According to PET-OMat-S+D3(BJ) (machine-learned potential), a neutral missing B atom (VB) (site 2 of 2) in GaAl3B2N6 (space group Cm) (36-atom supercell, referenced to the pure elements) has a defect formation energy of 7.1 eV.
According to LDA, a neutral O interstitial (O_i) in Ir (iridium) (27-atom supercell, referenced to the pure elements) (remark: doubtful: it includes the strain energy of another functional's geometry) has a defect formation energy of 2.5 eV.
At the PW91 level, neutral Ga on the N site (GaN) in GaN (gallium(III) nitride) ((0001) biaxial strain ε = +0.75%, 36-atom cell, N-rich limit) (remark: doubtful: it includes the strain energy of another functional's geometry) shows a defect formation energy of 7.8 eV.
At the PET-OMAD-S (machine-learned potential) level, neutral Ti on the Ag site (TiAg) in Sc2AgTiN4 (space group P-6m2) (32-atom supercell, referenced to the pure elements) shows a defect formation energy of -7.6 eV.
At the r²SCAN level, a neutral missing N atom (VN) in Hf5ZrN6 (space group P31m) (36-atom supercell, referenced to the pure elements) (remark: doubtful: it includes the strain energy of another functional's geometry) shows a defect formation energy of 3.7 eV.
According to r²SCAN+D4, neutral Al on the As site (AlAs) (site 2 of 3) in Al2AsSb (space group P3m1) (48-atom supercell, referenced to the pure elements) (remark: doubtful: it includes the strain energy of another functional's geometry) has a defect formation energy of 3.4 eV.
At the GGA-PBE level, a neutral missing Mg atom (VMg) (site 2 of 2) in Mg3CdF8 (space group P2/m) (24-atom supercell, referenced to the pure elements) (remark: doubtful: it includes the strain energy of another functional's geometry) shows a defect formation energy of 12.9 eV.
According to optB88-vdW, a neutral missing N atom (VN) (site 2 of 3) in Sc4InN5 (space group R-3m) (30-atom supercell, referenced to the pure elements) (remark: doubtful: it includes the strain energy of another functional's geometry) has a defect formation energy of 4.6 eV.
At the GGA-PBEsol level, a neutral missing N atom (VN) (next to 3 Ge) in Ge3Si3N8 (space group P-6) (28-atom supercell, referenced to the pure elements) (remark: doubtful) shows a defect formation energy of 3.1 eV.
According to SevenNet-0+D3(BJ) (machine-learned potential), a neutral missing Sr atom (VSr) in Sr2Ta2O7 (strontium pyrotantalate) (space group Fd-3m) (44-atom supercell, referenced to the pure elements) has a defect formation energy of 8.5 eV.
According to MACE-MPA-0 (machine-learned potential), a neutral missing N atom (VN) (next to 3 Si) in Zr3Si3N8 (space group R3) (28-atom supercell, referenced to the pure elements) has a defect formation energy of 3.3 eV.
According to PET-OMAD-S (machine-learned potential), a neutral K vacancy in KCu4Se3 (space group P4/mmm) (32-atom cell, from the pure elements) has a defect formation energy of 2.1 eV.
At the SevenNet-0 (machine-learned potential) level, a neutral Ge interstitial in GeSi5 (space group P3m1) (36-atom cell, Ge-rich) shows a defect formation energy of 2.5 eV.
At the GGA-PBE level, a neutral missing In atom (VIn) (site 4 of 4) in In4AsSb3 (space group R3m) (32-atom supercell, referenced to the pure elements) shows a defect formation energy of 2.4 eV.
According to PET-OMat-S (machine-learned potential), a neutral missing Al atom (VAl) (site 2 of 3) in BaSrAl8 (space group C2/m) (30-atom supercell, referenced to the pure elements) has a defect formation energy of 1.1 eV.
At the GGA-PBE level, a neutral N interstitial in In4Te3 (space group R-3m) (28-atom cell, Te-rich) (remark: doubtful: it includes the strain energy of another functional's geometry) shows a defect formation energy of 1.5 eV.